First-principles data

* non-crystalline Ga-Zn oxide of metal composition Ga:Zn = 1:5, Zn atom (bonded to 4 O; 3.45 Å from the defect) at interstitial H (charge +1; as a hydroxyl; nearest metals Zn at 2.4 Å, Zn at 2.5 Å, Zn at 2.6 Å, Zn at 2.8 Å and Zn at 2.8 Å): HSE06 on r2SCAN geometries (remark: such values missed their lab check; a learned potential made the glass) C_Q(⁶⁷Zn) 36.3 MHz
* amorphous InGaZnO_x (In/Ga/Zn molar ratio 1/1/4), Zn atom (bonded to 4 O; 3.73 Å from the defect) at an O vacancy holding one H (charge -1; as H on metal; the missing O was bonded to 1 In, 1 Ga and 2 Zn; nearest metals Ga at 1.9 Å, Zn at 2.1 Å, In at 2.4 Å, Zn at 2.6 Å and In at 3.3 Å): LAK on r2SCAN geometries (remark: such values missed their lab check; a learned potential made the glass; it may ionize in a larger cell; metals trap two of the electrons, and in HSE06 such forms are almost never as stable as charge +1) C_Q(⁶⁷Zn) 24.8 MHz
* amorphous InGaZnO4, Zn atom (bonded to 4 O; 3.81 Å from the defect) at an O vacancy with one H 2.6 Å away (charge -1; as H on metal; the missing O was bonded to 1 In, 1 Ga and 1 Zn; the metals nearest to the vacant site are In at 1.5 Å, Ga at 1.6 Å, Ga at 2.6 Å, Ga at 3.5 Å and Ga at 3.6 Å): HSE06 on r2SCAN geometries (remark: such values missed their lab check; a learned potential made the glass; the structure isn't a minimum in HSE06; metals trap two of the electrons, and in HSE06 such forms are almost never as stable as charge +1) C_Q(⁶⁷Zn) -29.5 MHz
* amorphous InGaZnO_x (In/Ga/Zn molar ratio 2/1/3), Zn atom (bonded to 4 O; to 5 O without the defect; 2.31 Å from the defect) at an O vacancy (charge 0; the missing O was bonded to 2 In and 1 Zn; nearest metals In at 2.0 Å, Zn at 2.3 Å, In at 2.6 Å, Zn at 2.6 Å and In at 3.0 Å): LAK on r2SCAN geometries (remark: such values missed their lab check; a learned potential made the glass; it may ionize in a larger cell) C_Q(⁶⁷Zn) -21.3 MHz
* non-crystalline Ga-Zn oxide of metal composition Ga:Zn = 2:1, Zn atom (bonded to 4 O; 3.82 Å from the defect) at an O vacancy (charge 0; the missing O was bonded to 3 Ga; nearest metals Ga at 1.4 Å, Ga at 1.6 Å, Ga at 2.0 Å, Zn at 3.4 Å and Ga at 3.5 Å): HSE06 on r2SCAN geometries (remark: such values missed their lab check; a learned potential made the glass) C_Q(⁶⁷Zn) -33.7 MHz
* non-crystalline In-Zn oxide of metal composition In:Zn = 5:1, Zn atom (bonded to 4 O; 2.55 Å from the defect) at interstitial H (charge -1; as a hydroxyl; nearest metals Zn at 2.5 Å, Zn at 2.7 Å, In at 2.8 Å, In at 2.8 Å and In at 2.9 Å): LAK on r2SCAN geometries (remark: such values missed their lab check; a learned potential made the glass; it may ionize in a larger cell; metals trap two of the electrons, and in HSE06 such forms are almost never as stable as charge +1) C_Q(⁶⁷Zn) -22.1 MHz
* non-crystalline In-Zn oxide of metal composition In:Zn = 1:2, Zn atom (neighbours O at 1.94, 2.02, 2.05 and 2.23 Å; H at 1.66 Å; nearest metal In at 2.90 Å; 1.66 Å from the defect) at an O vacancy holding two H (charge 0; as two H on metals; the missing O was bonded to 2 In and 1 Zn; nearest metals Zn at 1.8 Å, In at 1.9 Å, In at 2.4 Å, In at 3.1 Å and Zn at 3.6 Å): HSE06 on r2SCAN geometries (remark: such values missed their lab check; a learned potential made the glass) C_Q(⁶⁷Zn) -8.3 MHz, quadrupolar asymmetry 0.69
* amorphous InGaZnO_x (In/Ga/Zn molar ratio 1/1/2), Zn atom (bonded to 4 O; 2.81 Å from the defect) at interstitial H (charge -1; as a hydroxyl; nearest metals Zn at 2.4 Å, Zn at 2.4 Å, Zn at 2.5 Å, Zn at 2.8 Å and In at 2.9 Å): LAK on r2SCAN geometries (remark: such values missed their lab check; a learned potential made the glass; it may ionize in a larger cell; metals trap two of the electrons, and in HSE06 such forms are almost never as stable as charge +1; includes a lasting rearrangement of the glass; the sign means little, as η is near 1) C_Q(⁶⁷Zn) -11.5 MHz
* non-crystalline In-Zn oxide of metal composition In:Zn = 1:3, Zn atom (bonded to 4 O at 1.92 to 2.06 Å), defect-free, melt-quenched sample 7: LAK on r2SCAN geometries (remark: such values missed their lab check; a learned potential made the glass) C_Q(⁶⁷Zn) -19.3 MHz
* amorphous InGaZnO_x (In/Ga/Zn molar ratio 3/2/1), Zn atom (bonded to 4 O at 1.91 to 2.12 Å), defect-free, melt-quenched sample 4: r2SCAN with semicore states (remark: such values missed their lab check; a learned potential made the glass) C_Q(⁶⁷Zn) 33.0 MHz
* non-crystalline In-Zn oxide of metal composition In:Zn = 1:5, Zn atom (bonded to 4 O; 2.12 Å from the defect) at an O vacancy (charge +2; the missing O was bonded to 4 Zn; nearest metals Zn at 1.9 Å, Zn at 1.9 Å, Zn at 2.1 Å, Zn at 2.3 Å and Zn at 3.4 Å): LAK on r2SCAN geometries (remark: such values missed their lab check; a learned potential made the glass; includes a lasting rearrangement of the glass) C_Q(⁶⁷Zn) -17.1 MHz
* amorphous InGaZnO_x (In/Ga/Zn molar ratio 1/3/6), Zn atom (bonded to 4 O; to 5 O without the defect; 2.55 Å from the defect) at an O vacancy (charge +2; the missing O was bonded to 1 Ga and 3 Zn; nearest metals Zn at 2.3 Å, Zn at 2.5 Å, Zn at 2.6 Å, Ga at 2.8 Å and Zn at 3.2 Å): r2SCAN (remark: such values missed their lab check; a learned potential made the glass; includes a lasting rearrangement of the glass) C_Q(⁶⁷Zn) 25.8 MHz, quadrupolar asymmetry 0.42
* amorphous InGaZnO_x (In/Ga/Zn molar ratio 1/2/1), Zn atom (bonded to 4 O; 3.97 Å from the defect) at an O vacancy (charge 0; the missing O was bonded to 2 Ga and 1 Zn; nearest metals Zn at 1.6 Å, Ga at 1.7 Å, Ga at 2.3 Å, Ga at 2.8 Å and Zn at 3.7 Å): HSE06 on r2SCAN geometries (remark: such values missed their lab check; a learned potential made the glass) C_Q(⁶⁷Zn) 19.7 MHz
* non-crystalline Ga-Zn oxide of metal composition Ga:Zn = 1:2, Zn atom (bonded to 4 O; 3.52 Å from the defect) at interstitial H (charge -1; as H on metal; nearest metals Ga at 1.5 Å, Ga at 2.6 Å, Zn at 2.9 Å, Zn at 3.0 Å and Ga at 3.1 Å): r2SCAN (remark: such values missed their lab check; a learned potential made the glass; usually not the lowest form at this charge; includes a lasting rearrangement of the glass) C_Q(⁶⁷Zn) 24.2 MHz, quadrupolar asymmetry 0.19
* amorphous InGaZnO_x (In/Ga/Zn molar ratio 1/3/2), Zn atom (bonded to 4 O; 4.00 Å from the defect) at an O vacancy (charge +2; the missing O was bonded to 2 Ga and 1 Zn; nearest metals Ga at 1.9 Å, Zn at 2.6 Å, Ga at 2.6 Å, Ga at 3.3 Å and Zn at 3.4 Å): LAK on r2SCAN geometries (remark: such values missed their lab check; a learned potential made the glass) C_Q(⁶⁷Zn) 28.1 MHz
* amorphous In-Ga-Zn oxide (In:Ga:Zn = 3:1:2), Zn atom (bonded to 4 O; 2.84 Å from the defect) at interstitial H (charge +1; as a hydroxyl; nearest metals Zn at 2.3 Å, Zn at 2.5 Å, Zn at 2.8 Å, Ga at 3.1 Å and Zn at 3.1 Å): LAK on r2SCAN geometries (remark: such values missed their lab check; a learned potential made the glass) C_Q(⁶⁷Zn) 12.9 MHz
* non-crystalline Ga-Zn oxide of metal composition Ga:Zn = 1:1, Zn atom (bonded to 4 O; 3.47 Å from the defect) (the higher in coupling of 2 such) at an O vacancy holding one H (charge -1; as H on metal; the missing O was bonded to 2 Ga and 1 Zn; nearest metals Ga at 1.2 Å, Ga at 1.8 Å, Zn at 2.1 Å, Ga at 3.4 Å and Ga at 3.7 Å): HSE06 on r2SCAN geometries (remark: such values missed their lab check; a learned potential made the glass; metals trap two of the electrons) C_Q(⁶⁷Zn) 14.4 MHz
* non-crystalline In-Zn oxide of metal composition In:Zn = 2:1, Zn atom (bonded to 4 O at 1.95 to 2.07 Å), defect-free, melt-quenched sample 4: LAK on r2SCAN geometries (remark: such values missed their lab check; a learned potential made the glass) C_Q(⁶⁷Zn) 21.6 MHz
* amorphous InGaZnO_x (In/Ga/Zn molar ratio 2/3/1), Zn atom (bonded to 4 O; to 5 O without the defect; 2.37 Å from the defect) at an O vacancy (charge 0; the missing O was bonded to 2 In, 1 Ga and 1 Zn; nearest metals In at 1.9 Å, Ga at 2.2 Å, Zn at 2.4 Å, In at 2.8 Å and Ga at 3.5 Å): LAK on r2SCAN geometries (remark: such values missed their lab check; a learned potential made the glass) C_Q(⁶⁷Zn) 32.6 MHz
* non-crystalline In-Zn oxide of metal composition In:Zn = 1:1, Zn atom (bonded to 4 O at 1.93 to 2.08 Å), defect-free, melt-quenched sample 5: r2SCAN with semicore states (remark: such values missed their lab check; a learned potential made the glass) C_Q(⁶⁷Zn) -17.5 MHz
* non-crystalline Ga-Zn oxide of metal composition Ga:Zn = 5:1, Zn atom (bonded to 5 O; 3.90 Å from the defect) at an O vacancy (charge +2; the missing O was bonded to 3 Ga; nearest metals Ga at 2.6 Å, Ga at 2.7 Å, Ga at 2.8 Å, Ga at 3.0 Å and Ga at 3.4 Å): LAK on r2SCAN geometries (remark: such values missed their lab check; a learned potential made the glass) C_Q(⁶⁷Zn) -20.4 MHz